DFT results

AlN (aluminium nitride), carbon atom occupying an aluminum lattice site, charge 0, spin 1/2, about Cs symmetry, nucleus: Al with 4 N at 1.87 to 2.00 Å, 3.08 Å from the atom with the most spin, mean of 2 alike
functional: DFT-HSE06
remark: the isotropic part lacks core polarization
a_iso(²⁷Al): 20.1 MHz
b(²⁷Al) = (A_∥ − A_iso)/2: 1.67 MHz

alpha-aluminium oxide, zirconium atom occupying an aluminum lattice site, charge -1, spin 1, about C3 symmetry, nucleus: Al with 6 O at 1.82 to 2.01 Å, 3.45 Å from the atom with the most spin, mean of 3 alike
functional: DD-PBE0 on HSE06 geometries
remark: the isotropic part lacks core polarization
a_iso(²⁷Al): 8.88 MHz
b(²⁷Al) = (A_∥ − A_iso)/2: 0.65 MHz

monoclinic hafnium dioxide, defect pair of an aluminum atom occupying a hafnium lattice site and a hydrogen interstitial defect, charge +1, spin 1/2, about C1 symmetry, nucleus: Al with 6 O at 1.87 to 2.18 Å, part of the defect, 2.93 Å from the atom with the most spin
functional: r²SCAN on HSE06 geometries
remark: a lower, rearranged state exists; the isotropic part lacks core polarization
a_iso(²⁷Al): -1.12 MHz
b(²⁷Al) = (A_∥ − A_iso)/2: 0.49 MHz